Simulation summary

crystal	system	theory	remark	E(1+/0) - E_VBM [eV]	E_CBM - E(1+/0) [eV]
ZnO	Ag_i center	HSE06 + a hydrogenic model with r²SCAN's band mass	a lower state may be missing; less sure for a partly filled d or f shell; the host's gap may be too narrow; this method missed its lab check	2.51	0.03